Task: estimate the PBE0-D3(BJ) on r2SCAN+rVV10 geometries result for the reaction B-N + H2 → B-H + H-N of one molecule with one B-N bond in amorphous sp²-bonded BN (at one 1.51 Å bond picked for a low transition state and for a low product, with the attacked B bonded to 3 N, and the leaving N to 3 B at angles of 105° and 135° to the bond) (remark: barely checked against measurements; the glass is a bond-switching model; probably about 0.2 eV too low, to judge by coupled cluster on molecules; the highest of 3 saddles).
Answer: transition state energy E_TS (referenced to the free gas and pristine glass) 1.11 eV and barrier height from the molecule's lowest-energy configuration adjacent to the bond 1.05 eV

Q: What does HSE06 ΔSCF on r2SCAN+rVV10 geometries give for a C atom (in C2H5S; bonded to 3 H and C) of reacted EtSH (split into C2H5S (on Zn) and H (on O)) on pristine surface of amorphous InGaZnO4 (coverage 0.86 per nm²) (remark: not checked against measurements; one small patch, and a learned potential made the glass; other products may be lower)?
A: The C 1s core-level shift vs. C bonded to 3 H and C in gaseous EtSH is -0.10 eV.